- monoclinic Al8P3As4Sb (space group Pm), neutral arsenic vacancy (V(As)) (site 3 of 4), pure-element reservoirs, 64-atom supercell: r2SCAN E_f 4.29 eV